Computed values

Task: estimate the r2SCAN result for Sc6Rh5Cu in #71.
Answer: ΔHf -0.93 eV atom⁻¹

Task: estimate the r2SCAN result for PrBiCu2O2S2 in #99.
Answer: abs(CQ) for Cu 12.1 MHz, Cu NQR frequency ν_NQR (highest line) 6.16 MHz, Vzz at the O nucleus -5.30 ×10²¹ V/m², quadrupole asymmetry parameter for oxygen 0.80, abs(CQ) for O 3.28 MHz and O NQR frequency ν_NQR (highest line) 0.897 MHz

Q: What does r2SCAN give for KAg2BiF8 in #2?
A: The conduction-band density-of-states effective mass is 16 mₑ, the conduction band effective density of states Nc at room temperature is 1.6e+21 per cm³, the gap to the next-higher conduction band in the same spin channel is 3.54 eV, the mh is 8.7 mₑ, the DOS effective mass m*_DOS (holes) is 8.7 mₑ and the NV (300 K) is 6.5e+20 per cm³.

Task: estimate the r2SCAN result for Mg2ZrNb3N6 in #12.
Answer: Nb–N nearest-neighbor distance 2.11 Å, Mg–N nearest-neighbor distance 2.18 Å and Zr–N nearest-neighbor distance 2.22 Å

Task: estimate the r2SCAN result for ScTi2NiCu2Al3 in #38.
Answer: CIE 1976 lightness 78, a* 2, colour coordinate b* 5 and metric chroma C*ab 5

Task: estimate the r²SCAN+rVV10 result for Sc6Bi5Te in #12.
Answer: computed energy gap including spin-orbit interaction 0.00 eV

Task: estimate the r²SCAN+rVV10 shifted to the HSE06 gap result for Tb(NO3)3 in P21/c.
Answer: long-wavelength refractive index 1.70, ε∞ 2.88, refractive index at 589 nm 1.72, Δn(λ → ∞) 0.123, 589 nm birefringence 0.131 and Abbe coefficient 39

Task: estimate the r2SCAN result for the 99Ru Mössbauer spectrum of Sr4MnRuO8 in P4/mmm.
Answer: δIS (Ru, rel. to Ru metal) -0.19 mm/s, ruthenium nuclear quadrupole coupling e²Qq 0.58 mm/s, Vzz at the Ru nucleus 7.52 ×10²¹ V/m² and quadrupole asymmetry parameter for ruthenium 0.80

Q: What does HSE06 give for CaSb4Te7 in #164?
A: The computed smallest direct gap is 0.61 eV, the computed energy gap including spin-orbit interaction is 0.16 eV and the computed smallest direct gap including spin–orbit coupling (SOC) is 0.16 eV.

Q: What does r²SCAN+rVV10 give for In3Te2Se2 in #12?
A: The width of the hyperbolic region is 0.03 eV and the ⟨ε2^inter⟩ (800–2500 nm) is 7.2.

Task: estimate the r²SCAN+U shifted to the HSE06 gap result for MnSeO4 in #31.
Answer: absorption threshold for vertical transitions at α = 1 μm⁻¹ 4.41 eV, computed absorption onset relative to the band gap 0.36 eV, absorption threshold for vertical transitions at α = 10 μm⁻¹ 5.55 eV, absorption coefficient at 589 nm from direct transitions 0.00 per μm and ideal PCE at 0.5 μm absorber thickness (direct transitions only) 0.0 %

Q: What does r²SCAN+U give for Pu4Cl5F4 in #87?
A: The V/N is 19.9 Å^3/atom.

Q: What does r2SCAN give for RuRhAl2 in #225?
A: The spectral reflectance R(λ) at 450 nm is 39 %, the spectral reflectance R(λ) at 550 nm is 38 %, the spectral reflectance R(λ) at 633 nm is 36 % and the spectral reflectance R(λ) at 650 nm is 35 %.

Task: estimate the r²SCAN+U result for Ba2NiPdO5 in #36.
Answer: density of states at the Fermi energy 0.15 per eV per atom

Q: What does r²SCAN with spin–orbit coupling give for Ba3Co(CN)3 in #176?
A: The SOC-induced valence-band spin splitting is 0.00 meV, the spin-splitting parameter α of the valence band is 0.00 eV Å, the spin splitting of the conduction band is 0.00 meV and the linear spin-splitting coefficient of the conduction band is 0.00 eV Å.

Task: estimate the r2SCAN result for Ba3Ga2Al4 in P-6m2.
Answer: Ba 5p orbital occupancy per atom 6.0, mean energy of the filled barium 5p states measured from the Fermi level -13.80 eV, Ga 4s orbital occupancy per atom 1.2, mean energy of the filled gallium 4s states measured from the Fermi level -6.23 eV, Ga 4p orbital occupancy per atom 2.6 and mean energy of the filled gallium 4p states measured from the Fermi level -1.94 eV